HSE06 gives Ga on As's site in zinc-blende GaAs [F-43m] (charge +1, spin 3/2, about Td symmetry, nucleus: As with 4 Ga at 2.45 to 2.46 Å, 6.94 Å from the atom with the most spin, mean of 12 alike) (remark: the ground state is unsure; the isotropic part lacks core polarization; in a test radical the isotropic part was over 25% off the all-electron value) an isotropic ⁷⁵As hyperfine coupling a of -0.56 MHz and an axial ⁷⁵As hyperfine coupling b (A∥ = a + 2b) of 0.56 MHz.